First-principles data

optB88-vdW run on BaCdMgTe₃ in Cmcm, No. 63 (remark: doubtful: it includes the strain energy of another functional's geometry) finished: formation energy from the elements = -1.01 eV per atom
GGA-PBEsol run on RbMgP₃O₆ in R3, No. 146 finished: elastic modulus C13 = 21.33 GPa, elastic modulus C33 = 112.0 GPa, elastic modulus C44 = 25.29 GPa, Poisson's ratio (Hill) = 0.220, longitudinal wave speed cL in a polycrystal = 4.678 km/s, S-wave velocity of the polycrystalline material = 2.802 km/s